DFT results

crystal  system  functional  remark  result
clean Pt(111) surface  bis(acetylacetonato)dioxomolybdenum adsorbed, 1.67 nm² cell  r²SCAN+rVV10  -  change in the cell's dipole moment on adsorption (positive if its positive end points outward) 0.50 e Å; change in work function on adsorption -0.53 eV; zero-point correction to the adsorption energy -0.04 eV; harmonic entropy of adsorption (250 °C, 1 bar) -305 J/(mol K)
amorphous Ta2O5 with 4.7 OH nm⁻² after the reaction O-H* + MoOCl4 → O-MoOCl3* + HCl  H2 adsorbed, 1.27 nm² cell  r²SCAN+rVV10  one patch of a glass that a learned potential made; the precursor's own reaction is doubtful; the slab has a lower form  change in the cell's dipole moment on adsorption (positive if its positive end points outward) 0.01 e Å; zero-point correction to the adsorption energy 0.06 eV; harmonic entropy of adsorption (250 °C, 1 bar) -75 J/(mol K)
m-HfO2(-111) with surface hydroxyls present as bridging OH (2.3 nm⁻²) and terminal OH (2.3 nm⁻²)  (cyclopentadienyl)tris(dimethylamido)hafnium adsorbed, 1.31 nm² cell  r²SCAN+rVV10  -  change in the cell's dipole moment on adsorption (positive if its positive end points outward) 0.73 e Å; zero-point correction to the adsorption energy 0.16 eV; harmonic entropy of adsorption (250 °C, 1 bar) -271 J/(mol K)
clean W(110) surface  H2 adsorbed on a full inhibitor layer of (dimethylamino)trimethylsilane (bound by SiMe3(NMe2) → SiC5H14N* + ½ H2; 2.0 per nm²), 1.48 nm² cell  r²SCAN+rVV10  -  change in the cell's dipole moment on adsorption (positive if its positive end points outward) 0.00 e Å; change in work function on adsorption 0.01 eV; zero-point correction to the adsorption energy 0.03 eV; harmonic entropy of adsorption (250 °C, 1 bar) -50 J/(mol K)
clean Mo(110) surface  bis(cyclopentadienyl)cobalt adsorbed, 1.12 nm² cell  r²SCAN+rVV10  crowded by its periodic images; the adsorbed molecule has a nearly broken bond  change in the cell's dipole moment on adsorption (positive if its positive end points outward) 0.63 e Å; change in work function on adsorption -1.06 eV; zero-point correction to the adsorption energy -0.15 eV; harmonic entropy of adsorption (250 °C, 1 bar) -233 J/(mol K)
4H-SiC(0001), with one H on each top Si atom  bis(ethylbenzene)molybdenum adsorbed, 0.98 nm² cell  r²SCAN+rVV10  crowded by its periodic images; on the hexagonally stacked one of this polytype's two terraces  change in the cell's dipole moment on adsorption (positive if its positive end points outward) 0.19 e Å; zero-point correction to the adsorption energy 0.00 eV; harmonic entropy of adsorption (250 °C, 1 bar) -187 J/(mol K)
(110)-oriented silicon terminated with one hydrogen per topmost surface atom  HfCl4 adsorbed, 1.25 nm² cell  r²SCAN+rVV10  -  change in the cell's dipole moment on adsorption (positive if its positive end points outward) -0.06 e Å; zero-point correction to the adsorption energy 0.01 eV; harmonic entropy of adsorption (250 °C, 1 bar) -157 J/(mol K)
TiN(111), with a full layer of O in the places of the next N, and H on one O in three, carrying the product of Ru(chd)(CO)3 → Ru(chd)(CO)2* + CO  H2 adsorbed, 0.93 nm² cell  r²SCAN+rVV10  -  change in the cell's dipole moment on adsorption (positive if its positive end points outward) 0.03 e Å; change in work function on adsorption -0.04 eV; zero-point correction to the adsorption energy 0.07 eV; harmonic entropy of adsorption (250 °C, 1 bar) -75 J/(mol K)
amorphous Si3N4 with surface densities of 4.3 NH2 and 4.3 NH per nm²  bis(N,N'-diisopropylacetamidinato)manganese adsorbed, 2.33 nm² cell  r²SCAN+rVV10  one patch of a glass that a learned potential made; the adsorbed molecule has a nearly broken bond; the slab has a lower form  change in the cell's dipole moment on adsorption (positive if its positive end points outward) -0.40 e Å; zero-point correction to the adsorption energy 0.10 eV; harmonic entropy of adsorption (250 °C, 1 bar) -263 J/(mol K)
bare W2N(001) isostructural with tetragonal β-Mo2N  HfCl4 adsorbed, 1.46 nm² cell  r²SCAN+rVV10  the slab has a lower form  change in the cell's dipole moment on adsorption (positive if its positive end points outward) 0.00 e Å; change in work function on adsorption -0.01 eV; zero-point correction to the adsorption energy 0.04 eV; harmonic entropy of adsorption (250 °C, 1 bar) -207 J/(mol K)
La2O3(0001) (hexagonal, hydroxylated, 10.0 OH/nm²)  (cyclopentadienyl)tris(dimethylamido)hafnium adsorbed, 1.20 nm² cell  r²SCAN+rVV10  includes a rearrangement of the surface; the slab has a lower form; the surface has many forms, and lower ones may exist  change in the cell's dipole moment on adsorption (positive if its positive end points outward) -0.52 e Å; zero-point correction to the adsorption energy 0.13 eV; harmonic entropy of adsorption (250 °C, 1 bar) -290 J/(mol K)
amorphous Al2O3 with 7.2 OH per nm², carrying the product of O-H* + RuCpEt(CO)2 → O-RuEt(CO)2* + CpH  H2 adsorbed, 1.11 nm² cell  r²SCAN+rVV10  one patch of a glass that a learned potential made; the precursor's own reaction is doubtful; the slab has a lower form  change in the cell's dipole moment on adsorption (positive if its positive end points outward) -0.04 e Å; zero-point correction to the adsorption energy 0.05 eV; harmonic entropy of adsorption (250 °C, 1 bar) -66 J/(mol K)
clean NiSi(010) facet (space group No. 62 in the Pnma setting, shortest lattice vector b)  tetrakis(ethylmethylamido)hafnium adsorbed, 2.26 nm² cell  r²SCAN+rVV10  the slab has a lower form  change in the cell's dipole moment on adsorption (positive if its positive end points outward) 1.70 e Å; change in work function on adsorption -1.36 eV; zero-point correction to the adsorption energy 0.21 eV; harmonic entropy of adsorption (250 °C, 1 bar) -330 J/(mol K)
wurtzite CoO(0001) with 5.7 bridging OH per nm² (a model of cobalt's native oxide)  bis(dimethylamino)dimethylsilane adsorbed, 1.40 nm² cell  r²SCAN+rVV10  includes a rearrangement of the surface  change in the cell's dipole moment on adsorption (positive if its positive end points outward) 0.31 e Å; zero-point correction to the adsorption energy 0.13 eV; harmonic entropy of adsorption (250 °C, 1 bar) -265 J/(mol K)
clean RuO2(110) surface  tetrakis(dimethylamido)hafnium adsorbed, 1.18 nm² cell  r²SCAN+rVV10  r2SCAN+rVV10's magnetism here may be an artefact  change in the cell's dipole moment on adsorption (positive if its positive end points outward) 1.14 e Å; change in work function on adsorption -1.73 eV; zero-point correction to the adsorption energy 0.17 eV; harmonic entropy of adsorption (250 °C, 1 bar) -313 J/(mol K)
AlN(0001), with NH2 on three in four of the top Al atoms and NH3 on the rest, carrying the product of Mo(C6H6)2 → Mo(C6H6)* + C6H6  H2 adsorbed, 1.00 nm² cell  r²SCAN+rVV10  the polar slab has an unscreened field; the precursor's own reaction is doubtful  change in the cell's dipole moment on adsorption (positive if its positive end points outward) 0.04 e Å; zero-point correction to the adsorption energy 0.02 eV; harmonic entropy of adsorption (250 °C, 1 bar) -44 J/(mol K)
clean c-TaN(100), distorted  H2 adsorbed on a full inhibitor layer of acetic acid (bound by AcOH → C2H3O2* + ½ H2; 5.2 per nm²), 1.54 nm² cell  r²SCAN+rVV10  the ideal slab's distortion is peculiar to this cell  change in the cell's dipole moment on adsorption (positive if its positive end points outward) -0.02 e Å; change in work function on adsorption 0.03 eV; zero-point correction to the adsorption energy 0.08 eV; harmonic entropy of adsorption (250 °C, 1 bar) -90 J/(mol K)
Cl-covered α-cristobalite SiO2(101) (Cl coverage 4.9 nm⁻²)  (cyclopentadienyl)tris(dimethylamido)hafnium adsorbed, 1.63 nm² cell  r²SCAN+rVV10  -  change in the cell's dipole moment on adsorption (positive if its positive end points outward) 0.04 e Å; zero-point correction to the adsorption energy 0.03 eV; harmonic entropy of adsorption (250 °C, 1 bar) -199 J/(mol K)
clean Co(0001) surface  H2O adsorbed on a full inhibitor layer of acetic acid (bound by AcOH → C2H3O2* + ½ H2; 6.8 per nm²), 1.47 nm² cell  r²SCAN+rVV10  -  change in the cell's dipole moment on adsorption (positive if its positive end points outward) -0.24 e Å; change in work function on adsorption 0.29 eV; zero-point correction to the adsorption energy 0.12 eV; harmonic entropy of adsorption (250 °C, 1 bar) -152 J/(mol K)
clean NiAl(110) surface  (cyclopentadienyl)tris(dimethylamido)hafnium adsorbed, 0.92 nm² cell  r²SCAN+rVV10  crowded by its periodic images  change in the cell's dipole moment on adsorption (positive if its positive end points outward) 0.78 e Å; change in work function on adsorption -1.54 eV; zero-point correction to the adsorption energy 0.19 eV; harmonic entropy of adsorption (250 °C, 1 bar) -295 J/(mol K)
ZnO(0001) (wurtzite, hydroxylated, bridging OH 5.6/nm²)  Mo(CO)6 adsorbed, 1.08 nm² cell  r²SCAN+rVV10  the polar slab has an unscreened field  change in the cell's dipole moment on adsorption (positive if its positive end points outward) -0.14 e Å; zero-point correction to the adsorption energy 0.01 eV; harmonic entropy of adsorption (250 °C, 1 bar) -171 J/(mol K)
bare W-terminated WC(0001)  tricarbonyl(trimethylenemethane)ruthenium adsorbed, 0.88 nm² cell  r²SCAN+rVV10  the adsorbed molecule has a nearly broken bond  change in the cell's dipole moment on adsorption (positive if its positive end points outward) 0.30 e Å; change in work function on adsorption -0.63 eV; zero-point correction to the adsorption energy -0.20 eV; harmonic entropy of adsorption (250 °C, 1 bar) -239 J/(mol K)
clean Ru(0001) surface  H2 adsorbed on a full inhibitor layer of 1,3-dimethylimidazol-2-ylidene (bound by IMe → C5H7N2* + ½ H2; 3.8 per nm²), 1.57 nm² cell  r²SCAN+rVV10  -  change in the cell's dipole moment on adsorption (positive if its positive end points outward) 0.00 e Å; change in work function on adsorption 0.00 eV; zero-point correction to the adsorption energy 0.04 eV; harmonic entropy of adsorption (250 °C, 1 bar) -63 J/(mol K)
amorphous InGaZnO4 with 6.9 OH per nm²  (1-ethyl-1,4-cyclohexadiene)(ethylbenzene)ruthenium adsorbed, 1.16 nm² cell  r²SCAN+rVV10  crowded by its periodic images; one patch of a glass that a learned potential made; the slab has a lower form  change in the cell's dipole moment on adsorption (positive if its positive end points outward) 0.24 e Å; zero-point correction to the adsorption energy 0.04 eV; harmonic entropy of adsorption (250 °C, 1 bar) -202 J/(mol K)